Task: estimate the HISS result for a free-standing 2D crystal of S4 Sn1 Te1.
Answer: computed widest gap near the Fermi level 1.614 eV and computed gap between filled and empty levels 1.614 eV

Q: What does GGA-PBEsol give for Li on the Mg site (Li_Mg) (12-fold site) in La1 Mg8 Zn4 (C2/m) (site fraction 1/16) (remark: doubtful)?
A: The density of states within about 0.4 eV of the Fermi level is 0.367 states/eV per atom.

Task: estimate the GGA-PBEsol result for neutral O in an interstitial position (O_i) in Cd5 S2 Te4 Zn1 (P1) (24-site supercell, all Δμ = 0 relative to the elemental phases).
Answer: formation energy -0.56 eV

Q: What does AM05 give for Pb substituting for Ti (next to 3 C) in Ti4Ga2CN (P-3m1) (1 in 16) (remark: doubtful: it includes the strain energy of another functional's geometry)?
A: The substitution energy is 5.33 eV.

Task: estimate the MACE-MPA-0 (machine-learned potential) result for AgBi2SbTe4 (I4/mmm) (remark: doubtful: the cell and its end members may not have kept one structure).
Answer: energy of mixing from AgSb3Te4 and AgBi3Te4 in the I4/mmm structure 10.53 meV/atom

Task: estimate the GGA-PBEsol result for Ga3 V1 Zn3 (R-3m).
Answer: formation energy -0.13 eV/atom

Q: What does rVV10 give for Al5 Ir4 Nb1 (P4/mmm)?
A: The density of states within about 0.2 eV of the Fermi level is 0.264 states/eV per atom.

Task: estimate the GGA-PBEsol result for a neutral H interstitial in Mg2Cd5STe6 (Cm) (28-atom cell).
Answer: largest shift of a host atom 0.564 Å

Task: estimate the HSE06 hybrid DFT result for the (110) surface of Zr2TiCu (P4/mmm) (4.3 Å film).
Answer: work function 3.96 eV

Task: estimate the r2SCAN meta-GGA result for the (10-11) face of Co1 Ni4 (R-3m) (thickness t = 8.5 Å).
Answer: surface energy 2.56 J/m2

Q: What does HSE06 hybrid DFT give for the (100) face of As2 Ba1 Mg1 Sr1 (Cmc21) (thickness t = 6.8 Å)?
A: The computed smallest direct gap is 0.795 eV.

Task: estimate the HSE06 hybrid DFT result for Al1 As2 Ga3 P2 (P-1).
Answer: electron effective mass 0.24 m_e